Simulation summary

At the rev-vdW-DF2 level, pseudomorphic Mg on clean TaC(100) (remark: the same calculation in r2SCAN+rVV10 missed its lab check on wetting) shows a layer 1 addition energy per atom, relative to the equilibrium bulk metal (negative: wets) of -0.28 eV, a differential formation energy per atom of monolayer 2 (reference: unstrained bulk metal) of -0.04 eV, a differential formation energy per atom of monolayer 3 (reference: unstrained bulk metal) of 0.03 eV, a change in surface free energy from the first ML at 0 K, with the metal chemical potential set to the bulk metal of -0.46 J/m^2 and a first-layer binding energy per atom with respect to isolated gas-phase atoms (positive if bound) of 1.66 eV. At the rev-vdW-DF2 level, an osmium film strained to the in-plane lattice constant of bare, tungsten-terminated WC(0001) (remark: the same calculation in r2SCAN+rVV10 missed its lab check on wetting) shows a layer 1 addition energy per atom, relative to the equilibrium bulk metal (negative: wets) of -0.14 eV, a differential formation energy per atom of monolayer 2 (reference: unstrained bulk metal) of 0.52 eV, a differential formation energy per atom of monolayer 3 (reference: unstrained bulk metal) of 0.11 eV, a change in surface free energy from the first ML at 0 K, with the metal chemical potential set to the bulk metal of -0.32 J/m^2 and a first-layer binding energy per atom with respect to isolated gas-phase atoms (positive if bound) of 8.86 eV. According to RPBE, an Nb(110) substrate with a pseudomorphic Au coating (remark: the same calculation in r2SCAN+rVV10 missed its lab check on wetting) has a layer 1 addition energy per atom, relative to the equilibrium bulk metal (negative: wets) of -0.80 eV, a differential formation energy per atom of monolayer 2 (reference: unstrained bulk metal) of -0.11 eV, a differential formation energy per atom of monolayer 3 (reference: unstrained bulk metal) of 0.06 eV, a change in surface free energy from the first ML at 0 K, with the metal chemical potential set to the bulk metal of -1.64 J/m^2, a first-layer binding energy per atom with respect to isolated gas-phase atoms (positive if bound) of 3.26 eV and an energy per atom to bury the first monolayer beneath the top substrate layer of 1.00 eV. According to RPBE, an Fe(100) substrate with a pseudomorphic Pd coating (remark: the same calculation in r2SCAN+rVV10 missed its lab check on wetting; this method wrongly makes the bulk metal magnetic) has a layer 1 addition energy per atom, relative to the equilibrium bulk metal (negative: wets) of -0.69 eV, a differential formation energy per atom of monolayer 2 (reference: unstrained bulk metal) of 0.05 eV, a differential formation energy per atom of monolayer 3 (reference: unstrained bulk metal) of 0.02 eV and a change in surface free energy from the first ML at 0 K, with the metal chemical potential set to the bulk metal of -1.35 J/m^2. According to r2SCAN+rVV10, an Cu(111) substrate with a pseudomorphic Pd coating (remark: this method missed its lab check on wetting; this method wrongly makes the bulk metal magnetic) has a layer 1 addition energy per atom, relative to the equilibrium bulk metal (negative: wets) of 0.00 eV, a differential formation energy per atom of monolayer 2 (reference: unstrained bulk metal) of 0.42 eV, a differential formation energy per atom of monolayer 3 (reference: unstrained bulk metal) of 0.30 eV and a change in surface free energy from the first ML at 0 K, with the metal chemical potential set to the bulk metal of 0.00 J/m^2. According to GGA-PBEsol, pseudomorphic Pd/ML-WSe2, where ML denotes a single layer of WSe2 (remark: the same calculation in r2SCAN+rVV10 missed its lab check on wetting) has a layer 1 addition energy per atom, relative to the equilibrium bulk metal (negative: wets) of 1.58 eV, a differential formation energy per atom of monolayer 2 (reference: unstrained bulk metal) of 0.64 eV, a differential formation energy per atom of monolayer 3 (reference: unstrained bulk metal) of 0.29 eV, a change in surface free energy from the first ML at 0 K, with the metal chemical potential set to the bulk metal of 2.72 J/m^2 and a first-layer binding energy per atom with respect to isolated gas-phase atoms (positive if bound) of 2.87 eV. At the RPBE level, pseudomorphic Ru on Au(100) (remark: the same calculation in r2SCAN+rVV10 missed its lab check on wetting) shows a layer 1 addition energy per atom, relative to the equilibrium bulk metal (negative: wets) of 1.95 eV, a differential formation energy per atom of monolayer 2 (reference: unstrained bulk metal) of -0.31 eV, a differential formation energy per atom of monolayer 3 (reference: unstrained bulk metal) of 0.89 eV, a change in surface free energy from the first ML at 0 K, with the metal chemical potential set to the bulk metal of 3.55 J/m^2, a first-layer binding energy per atom with respect to isolated gas-phase atoms (positive if bound) of 4.02 eV and an energy per atom to bury the first monolayer beneath the top substrate layer of -0.83 eV. At the rev-vdW-DF2 level, an Ti(0001) substrate with a pseudomorphic Pt coating (remark: the same calculation in r2SCAN+rVV10 missed its lab check on wetting; the slab's magnetism may be an artefact) shows a layer 1 addition energy per atom, relative to the equilibrium bulk metal (negative: wets) of -1.45 eV, a differential formation energy per atom of monolayer 2 (reference: unstrained bulk metal) of 0.36 eV, a differential formation energy per atom of monolayer 3 (reference: unstrained bulk metal) of 0.26 eV, a change in surface free energy from the first ML at 0 K, with the metal chemical potential set to the bulk metal of -3.16 J/m^2 and an energy per atom to bury the first monolayer beneath the top substrate layer of 0.36 eV. At the r2SCAN+rVV10 level, an Zn(0001) substrate with a pseudomorphic Co coating (remark: this method missed its lab check on wetting; the reference is hcp Co, though this method puts fcc lower) shows a layer 1 addition energy per atom, relative to the equilibrium bulk metal (negative: wets) of 0.89 eV, a differential formation energy per atom of monolayer 2 (reference: unstrained bulk metal) of -0.08 eV, a differential formation energy per atom of monolayer 3 (reference: unstrained bulk metal) of 0.07 eV and a change in surface free energy from the first ML at 0 K, with the metal chemical potential set to the bulk metal of 2.46 J/m^2. According to r2SCAN+rVV10, an Au(110) substrate with a pseudomorphic Pd coating (remark: this method missed its lab check on wetting; this method wrongly makes the bulk metal magnetic) has a layer 1 addition energy per atom, relative to the equilibrium bulk metal (negative: wets) of 0.15 eV, a differential formation energy per atom of monolayer 2 (reference: unstrained bulk metal) of 0.27 eV, a differential formation energy per atom of monolayer 3 (reference: unstrained bulk metal) of 0.02 eV and a change in surface free energy from the first ML at 0 K, with the metal chemical potential set to the bulk metal of 0.20 J/m^2. According to GGA-PBEsol, an Mg(0001) substrate with a pseudomorphic Mo coating (remark: the same calculation in r2SCAN+rVV10 missed its lab check on wetting) has a layer 1 addition energy per atom, relative to the equilibrium bulk metal (negative: wets) of 2.79 eV, a differential formation energy per atom of monolayer 2 (reference: unstrained bulk metal) of -0.78 eV, a differential formation energy per atom of monolayer 3 (reference: unstrained bulk metal) of 1.06 eV, a change in surface free energy from the first ML at 0 K, with the metal chemical potential set to the bulk metal of 5.12 J/m^2, a first-layer binding energy per atom with respect to isolated gas-phase atoms (positive if bound) of 4.33 eV and an energy per atom to bury the first monolayer beneath the top substrate layer of -1.05 eV. At the GGA-PBEsol level, pseudomorphic Ta on Al(100) (remark: the same calculation in r2SCAN+rVV10 missed its lab check on wetting) shows a layer 1 addition energy per atom, relative to the equilibrium bulk metal (negative: wets) of 0.80 eV, a differential formation energy per atom of monolayer 2 (reference: unstrained bulk metal) of 0.05 eV, a differential formation energy per atom of monolayer 3 (reference: unstrained bulk metal) of 0.14 eV, a change in surface free energy from the first ML at 0 K, with the metal chemical potential set to the bulk metal of 1.59 J/m^2, a first-layer binding energy per atom with respect to isolated gas-phase atoms (positive if bound) of 8.13 eV and an energy per atom to bury the first monolayer beneath the top substrate layer of -1.00 eV. According to rev-vdW-DF2, an Pt(100) substrate with a pseudomorphic Rh coating (remark: the same calculation in r2SCAN+rVV10 missed its lab check on wetting) has a layer 1 addition energy per atom, relative to the equilibrium bulk metal (negative: wets) of 0.32 eV, a differential formation energy per atom of monolayer 2 (reference: unstrained bulk metal) of -0.04 eV, a differential formation energy per atom of monolayer 3 (reference: unstrained bulk metal) of 0.04 eV, a change in surface free energy from the first ML at 0 K, with the metal chemical potential set to the bulk metal of 0.65 J/m^2, a first-layer binding energy per atom with respect to isolated gas-phase atoms (positive if bound) of 5.79 eV and an energy per atom to bury the first monolayer beneath the top substrate layer of -0.42 eV. According to RPBE, pseudomorphic Nb on clean ZrN(100) (remark: the same calculation in r2SCAN+rVV10 missed its lab check on wetting) has a layer 1 addition energy per atom, relative to the equilibrium bulk metal (negative: wets) of 1.15 eV, a differential formation energy per atom of monolayer 2 (reference: unstrained bulk metal) of -0.17 eV, a differential formation energy per atom of monolayer 3 (reference: unstrained bulk metal) of -0.27 eV, a change in surface free energy from the first ML at 0 K, with the metal chemical potential set to the bulk metal of 1.76 J/m^2 and a first-layer binding energy per atom with respect to isolated gas-phase atoms (positive if bound) of 5.24 eV. According to r2SCAN+rVV10, an Mo(100) substrate with a pseudomorphic Cu coating (remark: this method missed its lab check on wetting; the slab's magnetism may be an artefact) has a layer 1 addition energy per atom, relative to the equilibrium bulk metal (negative: wets) of -0.26 eV, a differential formation energy per atom of monolayer 2 (reference: unstrained bulk metal) of -0.16 eV, a differential formation energy per atom of monolayer 3 (reference: unstrained bulk metal) of 0.22 eV, a change in surface free energy from the first ML at 0 K, with the metal chemical potential set to the bulk metal of -0.42 J/m^2, a first-layer binding energy per atom with respect to isolated gas-phase atoms (positive if bound) of 4.39 eV and an energy per atom to bury the first monolayer beneath the top substrate layer of 1.21 eV. At the GGA-PBEsol level, pseudomorphic Zr on bare cubic TaN(100) (remark: the same calculation in r2SCAN+rVV10 missed its lab check on wetting; depends on the slab's thickness, as the crystal is unstable; a soft, vacancy-free slab, unlike the real crystal; the slab's layers can slide, which moves energies by 0.2 eV) shows a layer 1 addition energy per atom, relative to the equilibrium bulk metal (negative: wets) of -0.56 eV, a differential formation energy per atom of monolayer 2 (reference: unstrained bulk metal) of 0.21 eV, a change in surface free energy from the first ML at 0 K, with the metal chemical potential set to the bulk metal of -0.93 J/m^2 and a first-layer binding energy per atom with respect to isolated gas-phase atoms (positive if bound) of 7.35 eV. According to rev-vdW-DF2, a pseudomorphic Ni overlayer on bare θ-TaN(0001)-Ta (remark: the same calculation in r2SCAN+rVV10 missed its lab check on wetting) has a layer 1 addition energy per atom, relative to the equilibrium bulk metal (negative: wets) of -0.54 eV, a differential formation energy per atom of monolayer 2 (reference: unstrained bulk metal) of 0.67 eV, a differential formation energy per atom of monolayer 3 (reference: unstrained bulk metal) of 0.42 eV and a change in surface free energy from the first ML at 0 K, with the metal chemical potential set to the bulk metal of -1.16 J/m^2. At the GGA-PBEsol level, an Ag(100) substrate with a pseudomorphic Au coating (remark: the same calculation in r2SCAN+rVV10 missed its lab check on wetting) shows a layer 1 addition energy per atom, relative to the equilibrium bulk metal (negative: wets) of -0.09 eV, a differential formation energy per atom of monolayer 2 (reference: unstrained bulk metal) of 0.05 eV, a differential formation energy per atom of monolayer 3 (reference: unstrained bulk metal) of 0.02 eV, a change in surface free energy from the first ML at 0 K, with the metal chemical potential set to the bulk metal of -0.17 J/m^2, a first-layer binding energy per atom with respect to isolated gas-phase atoms (positive if bound) of 3.82 eV and an energy per atom to bury the first monolayer beneath the top substrate layer of -0.01 eV. According to r2SCAN+rVV10, pseudomorphic Pt on clean ZrN(100) (remark: this method missed its lab check on wetting; includes a change of the substrate itself) has a layer 1 addition energy per atom, relative to the equilibrium bulk metal (negative: wets) of 0.77 eV, a differential formation energy per atom of monolayer 2 (reference: unstrained bulk metal) of 0.21 eV, a change in surface free energy from the first ML at 0 K, with the metal chemical potential set to the bulk metal of 1.18 J/m^2 and a first-layer binding energy per atom with respect to isolated gas-phase atoms (positive if bound) of 5.34 eV. According to rev-vdW-DF2, pseudomorphic Nb on clean TaC(100) (remark: the same calculation in r2SCAN+rVV10 missed its lab check on wetting) has a layer 1 addition energy per atom, relative to the equilibrium bulk metal (negative: wets) of 0.49 eV and a change in surface free energy from the first ML at 0 K, with the metal chemical potential set to the bulk metal of 0.79 J/m^2. At the GGA-PBEsol level, an Au(110) substrate with a pseudomorphic Os coating (remark: the same calculation in r2SCAN+rVV10 missed its lab check on wetting; includes a change of the substrate itself) shows a layer 1 addition energy per atom, relative to the equilibrium bulk metal (negative: wets) of 3.16 eV, a differential formation energy per atom of monolayer 2 (reference: unstrained bulk metal) of -0.09 eV, a change in surface free energy from the first ML at 0 K, with the metal chemical potential set to the bulk metal of 4.30 J/m^2, a first-layer binding energy per atom with respect to isolated gas-phase atoms (positive if bound) of 6.30 eV and an energy per atom to bury the first monolayer beneath the top substrate layer of -0.77 eV. At the GGA-PBEsol level, pseudomorphic Re/ML-MoS2, where ML denotes a single layer of MoS2 (remark: the same calculation in r2SCAN+rVV10 missed its lab check on wetting) shows a layer 1 addition energy per atom, relative to the equilibrium bulk metal (negative: wets) of 3.43 eV, a differential formation energy per atom of monolayer 2 (reference: unstrained bulk metal) of -0.10 eV, a differential formation energy per atom of monolayer 3 (reference: unstrained bulk metal) of 0.91 eV, a change in surface free energy from the first ML at 0 K, with the metal chemical potential set to the bulk metal of 6.44 J/m^2 and a first-layer binding energy per atom with respect to isolated gas-phase atoms (positive if bound) of 5.35 eV. According to GGA-PBEsol, an Rh(100) substrate with a pseudomorphic Ni coating (remark: the same calculation in r2SCAN+rVV10 missed its lab check on wetting) has a layer 1 addition energy per atom, relative to the equilibrium bulk metal (negative: wets) of -0.03 eV, a differential formation energy per atom of monolayer 2 (reference: unstrained bulk metal) of 0.14 eV, a differential formation energy per atom of monolayer 3 (reference: unstrained bulk metal) of 0.08 eV, a change in surface free energy from the first ML at 0 K, with the metal chemical potential set to the bulk metal of -0.06 J/m^2, a first-layer binding energy per atom with respect to isolated gas-phase atoms (positive if bound) of 5.48 eV and an energy per atom to bury the first monolayer beneath the top substrate layer of 0.18 eV. At the r2SCAN+rVV10 level, pseudomorphic Rh on Ir(110) (remark: this method missed its lab check on wetting) shows a layer 1 addition energy per atom, relative to the equilibrium bulk metal (negative: wets) of -0.38 eV, a differential formation energy per atom of monolayer 2 (reference: unstrained bulk metal) of -0.02 eV, a differential formation energy per atom of monolayer 3 (reference: unstrained bulk metal) of -0.02 eV, a change in surface free energy from the first ML at 0 K, with the metal chemical potential set to the bulk metal of -0.59 J/m^2, a first-layer binding energy per atom with respect to isolated gas-phase atoms (positive if bound) of 6.17 eV and an energy per atom to bury the first monolayer beneath the top substrate layer of 0.40 eV.